Simulation summary

1. C1 Ge3 Si2 (P3m1), biaxially strained by +2% in the (101̄0) plane: LAK density of states within about 0.4 eV of the Fermi level 0.080 states/eV per atom